First-principles data

Q: What does ωB97M-V//r2SCAN+rVV10 give for the reaction AlCl3(NH3)* + NH3(g) → AlCl3(NH3)2* at a top Al atom (originally bonded to 3 O) on a-Al₂O₃ surface, no adsorbates (1.11 nm² cell) (remark: not checked against measurements; a state may be metastable; one patch of a glass that a learned potential made)?
A: The reaction energy of the ligand's uptake is -0.94 eV.

Q: What does rev-vdW-DF2//r2SCAN+rVV10 give for the reaction Al* + F* + HBr(g) → AlBr* + HF(g) at a top Al atom (originally bonded to 4 F and 2 O) on AlOF (amorphous) (in a rebuilt form of the surface, 1.39 nm² cell) (remark: not checked against measurements; one site of one small amorphous model)?
A: The reaction energy of the ligand's uptake is 0.26 eV.

Q: What does HSE06-D3(BJ)//r2SCAN+rVV10 give for the reaction Sc(acac)2* + F* + Sn(acac)2(g) → Sc(acac)3* + SnF(acac)(g) at a top Sc atom (originally bonded to 5 F) on ScF3(100) at its fivefold site (1.62 nm² cell) (remark: not checked against measurements; a state may be metastable; crowded by its periodic images; includes a rearrangement of the surface)?
A: The reaction energy of the ligand's uptake is 1.64 eV.

Q: What does rev-vdW-DF2//r2SCAN+rVV10 give for the reaction Ni(HCOO)* + Cl* + HCOOH(g) → Ni(HCOO)2* + HCl(g) at a top Ni atom (originally bonded to 5 Cl) on NiCl₂(101̄4) (1.44 nm² cell) (remark: not checked against measurements)?
A: The reaction energy of the ligand's uptake is 0.48 eV.

Q: What does ωB97M-V//r2SCAN+rVV10 give for the reaction HfBr3* + F* + HBr(g) → HfBr4* + HF(g) at a top Hf atom (originally bonded to 5 F and 1 O) on amorphous HfO2 with 6.7 F per nm² (1.19 nm² cell) (remark: not checked against measurements; a state may be metastable; one patch of a glass that a learned potential made; the surface is metastable, as it has a lower form)?
A: The reaction energy of the ligand's uptake is 0.21 eV.

Task: estimate the ωB97M-V//r2SCAN+rVV10 result for the reaction Al* + F* + Hhfac(g) → Al(hfac)* + HF(g) at a top Al atom (originally bonded to 3 N and 3 F) on AlN(0001), with three F for every four top Al atoms (1.33 nm² cell) (remark: not checked against measurements; the polar slab has an unscreened field).
Answer: reaction energy of the ligand's uptake -1.69 eV

Q: What does ωB97M-V//r2SCAN+rVV10 give for the reaction Ag* + Cl* + CH4(g) → Ag(CH3)* + HCl(g) at a top Ag atom (originally bonded to 4 Cl) on AgCl(100) (1.81 nm² cell) (remark: not checked against measurements; includes a rearrangement of the surface; the whole slab distorted, so it may not be the real surface)?
A: The reaction energy of the ligand's uptake is 2.67 eV.

Q: What does rev-vdW-DF2//r2SCAN+rVV10 give for the reaction Sn* + F* + Si(CH3)3(OCH3)(g) → Sn(OCH3)* + SiF(CH3)3(g) at a top Sn atom (originally bonded to 6 F) on SnF₄(001) (1.65 nm² cell) (remark: not checked against measurements)?
A: The reaction energy of the ligand's uptake is -0.49 eV.